Calculated properties

HSE06 hybrid DFT run on monoclinic HfO2 [P21/c], In on Hf's site next to Ta on Hf's site, in its lowest form at each charge (remark: the supercell may bias an open shell's anisotropy; not checked against measurements) finished: lowest principal value of the elastic dipole (positive if it expands the crystal) (charge +1, Fermi level at the valence band top) = -3.4 eV, middle principal value of the elastic dipole (positive if it expands the crystal) (charge +1, Fermi level at the valence band top) = 0.4 eV, highest principal value of the elastic dipole (positive if it expands the crystal) (charge +1, Fermi level at the valence band top) = 3.3 eV